Crystal, Symmetry, System, Theory, QE at 580 nm [%], Bandwidth-efficiency product (BEP) [GHz]
monoclinic Zn3TeSe2, "Cc, monoclinic", "wavelength: 580, thickness: 500, diameter: 5, bias: 0, gap: G0W0, bands: semilocal", "a photodiode's simulation (drift-diffusion, with G0W0's gap and AMSET on r2SCAN's bands)", 0.00, 0.00